DFT results

DFT (r2SCAN) run on orthorhombic scandium(III) tellurite (Pnma) finished: per-atom electron population of the occupied O(2p) states = 5.0, O 2p-band center vs. VBM (occupied states) = -2.89 eV
r²SCAN+rVV10 run on triclinic FSeTe (P1̄) finished: per-atom electron population of the occupied F(2p) states = 5.6, normalized first moment of the occupied F 2p projected density of states about E_F = -5.12 eV
DFT (r2SCAN) run on triclinic K₂Mo₄O₁₃ (P1̄) finished: per-atom electron population of the occupied K(3p) states = 6.0, K 3p-band center vs. VBM (occupied states) = -10.61 eV, per-atom electron population of the occupied Mo(4d) states = 3.4, Mo 4d-band center vs. VBM (occupied states) = -3.62 eV, per-atom electron population of the occupied O(2p) states = 4.7, O 2p-band center vs. VBM (occupied states) = -1.97 eV
r²SCAN+rVV10 run on triclinic C₁₈H₂₂Br₄Hg₂S₂ (P1̄) finished: per-atom electron population of the occupied Hg(5d) states = 10, Hg 5d-band center vs. VBM (occupied states) = -5.60 eV, per-atom electron population of the occupied C(2p) states = 3.2, per-atom electron population of the occupied H(1s) states = 0.7, H 1s-band center vs. VBM (occupied states) = -5.20 eV, per-atom electron population of the occupied S(3p) states = 4.1
DFT (r2SCAN) run on monoclinic Ca₂Ga₃Zn (Cm) finished: per-atom electron population of the occupied Zn(3d) states = 10, normalized first moment of the occupied Zn 3d projected density of states about E_F = -7.42 eV, per-atom electron population of the occupied Ga(4s) states = 1.3, normalized first moment of the occupied Ga 4s projected density of states about E_F = -6.46 eV, per-atom electron population of the occupied Ga(4p) states = 2.8, normalized first moment of the occupied Ga 4p projected density of states about E_F = -2.51 eV
DFT (r2SCAN) run on ZrCoRhSi2 (I-4m2) finished: per-atom electron population of the occupied Si(3p) states = 2.9, normalized first moment of the occupied Si 3p projected density of states about E_F = -4.26 eV
r²SCAN+rVV10 run on trigonal AsBa₃Pd₆Sb₂ (P3̄m1) finished: per-atom electron population of the occupied Ba(5p) states = 6.0, normalized first moment of the occupied Ba 5p projected density of states about E_F = -13.63 eV, per-atom electron population of the occupied Pd(4d) states = 9.4, normalized first moment of the occupied Pd 4d projected density of states about E_F = -2.74 eV, per-atom electron population of the occupied Sb(5s) states = 1.7, normalized first moment of the occupied Sb 5s projected density of states about E_F = -9.20 eV
r²SCAN+rVV10 run on triclinic C₁₄H₁₃N₄O₆V (P1̄) finished: per-atom electron population of the occupied V(3d) states = 3.0, V 3d-band center vs. VBM (occupied states) = -4.25 eV, per-atom electron population of the occupied C(2p) states = 2.7, C 2p-band center vs. VBM (occupied states) = -5.40 eV, per-atom electron population of the occupied O(2p) states = 4.5, O 2p-band center vs. VBM (occupied states) = -4.09 eV
DFT (r2SCAN) run on hexagonal MgPdZr (P6̄2m) finished: per-atom electron population of the occupied Zr(4d) states = 3.2, normalized first moment of the occupied Zr 4d projected density of states about E_F = -1.91 eV, per-atom electron population of the occupied Pd(4d) states = 9.3, normalized first moment of the occupied Pd 4d projected density of states about E_F = -3.83 eV
DFT (r2SCAN) run on monoclinic AuNiZn₄ (C2/m) finished: per-atom electron population of the occupied Ni(3d) states = 9.1, normalized first moment of the occupied Ni 3d projected density of states about E_F = -1.68 eV, per-atom electron population of the occupied Au(5d) states = 9.8, normalized first moment of the occupied Au 5d projected density of states about E_F = -5.46 eV, per-atom electron population of the occupied Zn(3d) states = 10, normalized first moment of the occupied Zn 3d projected density of states about E_F = -7.84 eV
DFT (r2SCAN) run on tetragonal Ge₃La₂MnRh₄ (P4̄m2) finished: per-atom electron population of the occupied La(5d) states = 2.1, normalized first moment of the occupied La 5d projected density of states about E_F = -2.62 eV, per-atom electron population of the occupied La(4f) states = 0.2, normalized first moment of the occupied La 4f projected density of states about E_F = -1.95 eV, per-atom electron population of the occupied Mn(3d) states = 5.5, normalized first moment of the occupied Mn 3d projected density of states about E_F = -3.05 eV
DFT (r2SCAN) run on hexagonal C₂GeMo₄Zn (P6̄m2) finished: per-atom electron population of the occupied Ge(4p) states = 2.7, normalized first moment of the occupied Ge 4p projected density of states about E_F = -4.02 eV, per-atom electron population of the occupied C(2p) states = 3.1, normalized first moment of the occupied C 2p projected density of states about E_F = -5.72 eV
DFT (r2SCAN) run on tetragonal AuGe₅La₈ (I4̄) finished: per-atom electron population of the occupied Ge(4s) states = 1.4, normalized first moment of the occupied Ge 4s projected density of states about E_F = -7.69 eV, per-atom electron population of the occupied Ge(4p) states = 3.0, normalized first moment of the occupied Ge 4p projected density of states about E_F = -1.50 eV
DFT (r2SCAN) run on orthorhombic CoRh₅ (Pmmm) finished: per-atom electron population of the occupied Co(3d) states = 7.6, normalized first moment of the occupied Co 3d projected density of states about E_F = -2.83 eV, per-atom electron population of the occupied Rh(4d) states = 8.2, normalized first moment of the occupied Rh 4d projected density of states about E_F = -3.09 eV
r²SCAN+rVV10 run on monoclinic C₆F₄N₃S₂ (C2/c) finished: per-atom electron population of the occupied C(2p) states = 2.0, C 2p-band center vs. VBM (occupied states) = -7.04 eV, per-atom electron population of the occupied N(2p) states = 3.3, N 2p-band center vs. VBM (occupied states) = -4.69 eV, per-atom electron population of the occupied S(3p) states = 3.5, S 3p-band center vs. VBM (occupied states) = -4.72 eV
r²SCAN+U run on orthorhombic CdO₉P₂V₂ (Pnma) finished: per-atom electron population of the occupied O(2p) states = 5.1, O 2p-band center vs. VBM (occupied states) = -4.83 eV
r²SCAN+rVV10 run on C12H14MoO3Si (P-1) finished: per-atom electron population of the occupied Mo(4d) states = 5.2, Mo 4d-band center vs. VBM (occupied states) = -1.66 eV, per-atom electron population of the occupied H(1s) states = 0.6, H 1s-band center vs. VBM (occupied states) = -5.17 eV, per-atom electron population of the occupied Si(3p) states = 1.5, Si 3p-band center vs. VBM (occupied states) = -3.08 eV
DFT (r2SCAN) run on tetragonal BiGaPd₂Zr₂ (I4̄2d) finished: per-atom electron population of the occupied Ga(4p) states = 2.5, Ga 4p-band center vs. VBM (occupied states) = -1.84 eV, per-atom electron population of the occupied Bi(6s) states = 1.6, Bi 6s-band center vs. VBM (occupied states) = -11.68 eV, per-atom electron population of the occupied Bi(6p) states = 3.6, Bi 6p-band center vs. VBM (occupied states) = -3.22 eV
DFT (r2SCAN) run on orthorhombic Ir₆Sc₅Sn (Immm) finished: per-atom electron population of the occupied Sn(5p) states = 2.9, normalized first moment of the occupied Sn 5p projected density of states about E_F = -4.82 eV
r²SCAN+rVV10 run on monoclinic Cl₆LiRb₂Y (P2₁/c) finished: per-atom electron population of the occupied Rb(4p) states = 6.0, Rb 4p-band center vs. VBM (occupied states) = -8.40 eV, per-atom electron population of the occupied Y(4d) states = 1.7, per-atom electron population of the occupied Cl(3p) states = 5.6, Cl 3p-band center vs. VBM (occupied states) = -1.11 eV
DFT (r2SCAN) run on tetragonal CuFeGa₂Ir₄ (P4/mmm) finished: per-atom electron population of the occupied Fe(3d) states = 6.4, normalized first moment of the occupied Fe 3d projected density of states about E_F = -4.03 eV, per-atom electron population of the occupied Ir(5d) states = 8.1, normalized first moment of the occupied Ir 5d projected density of states about E_F = -3.03 eV, per-atom electron population of the occupied Cu(3d) states = 9.7, normalized first moment of the occupied Cu 3d projected density of states about E_F = -2.59 eV
r²SCAN+U run on monoclinic CsMoO₈P₂ (P2₁/c) finished: per-atom electron population of the occupied Cs(5p) states = 6.0, Cs 5p-band center vs. VBM (occupied states) = -6.46 eV, per-atom electron population of the occupied Mo(4d) states = 3.5, Mo 4d-band center vs. VBM (occupied states) = -4.48 eV, per-atom electron population of the occupied P(3p) states = 1.1, P 3p-band center vs. VBM (occupied states) = -6.15 eV
DFT (r2SCAN) run on tetragonal AgAu₂InSr (I4̄m2) finished: per-atom electron population of the occupied In(5p) states = 2.4, normalized first moment of the occupied In 5p projected density of states about E_F = -3.02 eV
DFT (r2SCAN) run on orthorhombic HO₂Tl (Pmn2₁) finished: per-atom electron population of the occupied Tl(6s) states = 0.8, Tl 6s-band center vs. VBM (occupied states) = -5.09 eV, per-atom electron population of the occupied Tl(6p) states = 0.7, Tl 6p-band center vs. VBM (occupied states) = -2.78 eV, per-atom electron population of the occupied O(2p) states = 4.9, O 2p-band center vs. VBM (occupied states) = -2.35 eV
DFT (r2SCAN) run on hexagonal CoGa₃Sc₃Si₂ (P6̄2m) finished: per-atom electron population of the occupied Ga(4p) states = 2.4, normalized first moment of the occupied Ga 4p projected density of states about E_F = -4.06 eV, per-atom electron population of the occupied Si(3p) states = 3.1, normalized first moment of the occupied Si 3p projected density of states about E_F = -3.47 eV
DFT (r2SCAN) run on monoclinic Hf₃NZn (C2/m) finished: per-atom electron population of the occupied Hf(5d) states = 3.0, normalized first moment of the occupied Hf 5d projected density of states about E_F = -2.39 eV, per-atom electron population of the occupied Zn(3d) states = 9.9, normalized first moment of the occupied Zn 3d projected density of states about E_F = -7.45 eV, per-atom electron population of the occupied N(2p) states = 4.1, normalized first moment of the occupied N 2p projected density of states about E_F = -5.57 eV
DFT (r2SCAN) run on orthorhombic Ag₃Ca₇N₂ (Cmmm) finished: per-atom electron population of the occupied Ag(4d) states = 9.9, normalized first moment of the occupied Ag 4d projected density of states about E_F = -4.78 eV, per-atom electron population of the occupied N(2p) states = 4.9, normalized first moment of the occupied N 2p projected density of states about E_F = -2.32 eV
DFT (r2SCAN) run on tetragonal ordered Zr₀.₅Ti₂.₅Ru₂ (P4/mmm) finished: per-atom electron population of the occupied Zr(4d) states = 3.4, normalized first moment of the occupied Zr 4d projected density of states about E_F = -1.31 eV, per-atom electron population of the occupied Ti(3d) states = 2.8, normalized first moment of the occupied Ti 3d projected density of states about E_F = -2.32 eV, per-atom electron population of the occupied Ru(4d) states = 7.4, normalized first moment of the occupied Ru 4d projected density of states about E_F = -2.95 eV
r²SCAN+U run on orthorhombic Ca₂CoFe₇O₂₄Sr₆ (Cmm2) finished: per-atom electron population of the occupied Co(3d) states = 6.7, normalized first moment of the occupied Co 3d projected density of states about E_F = -5.25 eV, per-atom electron population of the occupied Fe(3d) states = 5.6, normalized first moment of the occupied Fe 3d projected density of states about E_F = -6.05 eV, per-atom electron population of the occupied O(2p) states = 5.1, normalized first moment of the occupied O 2p projected density of states about E_F = -2.70 eV
r²SCAN+U+rVV10 run on monoclinic C₂H₁₂F₄N₂O₂V (P2₁) finished: per-atom electron population of the occupied C(2p) states = 2.9, C 2p-band center vs. VBM (occupied states) = -6.20 eV, per-atom electron population of the occupied O(2p) states = 4.9, O 2p-band center vs. VBM (occupied states) = -3.95 eV, per-atom electron population of the occupied F(2p) states = 5.6, F 2p-band center vs. VBM (occupied states) = -4.37 eV
DFT (r2SCAN) run on tetragonal AuGe₂LaNi (I4̄m2) finished: per-atom electron population of the occupied Au(5d) states = 9.5, normalized first moment of the occupied Au 5d projected density of states about E_F = -5.56 eV, per-atom electron population of the occupied Ge(4s) states = 1.4, normalized first moment of the occupied Ge 4s projected density of states about E_F = -9.08 eV, per-atom electron population of the occupied Ge(4p) states = 3.0, normalized first moment of the occupied Ge 4p projected density of states about E_F = -3.42 eV
DFT (r2SCAN) run on tetragonal CrRh₅Zn₄ (P4/mmm) finished: per-atom electron population of the occupied Cr(3d) states = 4.8, normalized first moment of the occupied Cr 3d projected density of states about E_F = -2.29 eV, per-atom electron population of the occupied Rh(4d) states = 8.6, normalized first moment of the occupied Rh 4d projected density of states about E_F = -2.26 eV, per-atom electron population of the occupied Zn(3d) states = 10, normalized first moment of the occupied Zn 3d projected density of states about E_F = -6.80 eV